monoclinic Co₂Ir(201̄) surface (space group Cm, #8) / r2SCAN meta-GGA / surface energy per unit area: 2.22 J m⁻²
trigonal F₆GaKZn (space group P312, #149) / r2SCAN meta-GGA / D_calc: 3.52 g/cm³ / decomposition energy ΔEd (compound minus competing phases): 2 meV atom⁻¹ / cohesive energy Ec: 4.04 eV/atom
Lu16Bi15NbO48 (space group P1), (10-1) surface / r2SCAN meta-GGA (remark: may be polar) / surface energy per unit area: 0.74 J m⁻²
monoclinic NbO₄Ta (space group C2/m, #12) / HSE06 hybrid DFT / calculated minimum direct band gap: 0.71 eV
monoclinic N₃Sc₂Zr₂ (space group C2/m, #12) / r2SCAN meta-GGA / shear modulus: 116 GPa / elastic modulus: 285 GPa
hexagonal NSc₂Zn (space group P6₃/mmc, #194) / r2SCAN meta-GGA / total magnetic moment per atom: 0.00 μB/atom
hexagonal Al₃Y₅ (space group P6₃/mcm, #193) / r²SCAN+rVV10 (remark: the magnetic order is undecided) / max. atomic moment: 0.12 Bohr magnetons / saturation magnetic polarisation Js: 0.02 T / magnitude of the spin polarization at the Fermi level: 14 % / E(lowest non-FM order) − E(FM): 4 meV per magnetic atom
orthorhombic MnSi₂Sm (space group Cmcm, #63) / r2SCAN meta-GGA / ΔHf: -0.66 eV/atom
monoclinic Ag₂₄P₂₃ReS₂₄ (space group Cm, #8) / r2SCAN meta-GGA / shear modulus: 18 GPa / elastic modulus: 49 GPa
Pb3GeO5 (space group P21) / r²SCAN+rVV10 / calculated bandgap energy: 2.72 eV
triclinic Ca₂O₈P₂Zn (space group P1̄, #2) / r2SCAN meta-GGA / ΔHf: -2.77 eV/atom
Y3ZnSi2 (space group Pnma) / HSE06 hybrid DFT / calculated bandgap energy: 0.00 eV
triclinic C₆F₂₆IrO₆Sb₄W (space group P1, #1) / HSE06 hybrid DFT / calculated bandgap energy: 1.96 eV
trigonal CaNi₂Si₂Zr (space group P3̄m1, #164) / r2SCAN meta-GGA / shear modulus: 61 GPa / elastic modulus: 150 GPa
Ruddlesden–Popper LaNaO₄Ti, start: r²SCAN / GW (G0W0 from r²SCAN) / calculated bandgap energy: 4.83 eV
tetragonal GeMnTe₄Tl₂ (space group I4̄2m, #121) / r²SCAN+rVV10 / D_calc: 7.02 g/cm³ / decomposition energy ΔEd (compound minus competing phases): -10 meV atom⁻¹ / cohesive energy Ec: 3.12 eV/atom
Zr4Zn2S (space group Fd-3m) / r2SCAN meta-GGA (remark: the magnetic order is undecided) / total magnetic moment per atom: 0.19 μB/atom
hexagonal AsCdRh₆Si₃ (space group P6̄m2, #187) / r2SCAN meta-GGA / ΔHf: -0.67 eV/atom
rhombohedral RbSe₂Tb (space group R3̄m, #166) / HSE06 hybrid DFT (remark: 4f levels left out) / calculated bandgap energy: 2.69 eV
orthorhombic CdLi₂Se₄Sn(210) surface (space group Pna2₁, #33) / r²SCAN+rVV10 / ionisation energy: 5.80 eV
monoclinic Au₅Pd₇(310) surface (space group C2/m, #12) / r2SCAN meta-GGA / electron work function: 5.31 eV
monoclinic O₂₈Sc₈Si₇Sn (space group Cm, #8) / r²SCAN0 / D_calc: 3.63 g/cm³ / decomposition energy ΔEd (compound minus competing phases): 37 meV atom⁻¹
Mg3Ni2Ga9 (space group Immm) / r²SCAN+rVV10 / D_calc: 6.10 g/cm³ / decomposition energy ΔEd (compound minus competing phases): 53 meV atom⁻¹ / cohesive energy Ec: 3.24 eV/atom / density of states at the Fermi level: 0.23 per eV per atom
orthorhombic STe₄Zn₅ (space group Imm2, #44) / r²SCAN+rVV10 / D_calc: 5.50 g/cm³ / decomposition energy ΔEd (compound minus competing phases): 30 meV atom⁻¹ / cohesive energy Ec: 2.72 eV/atom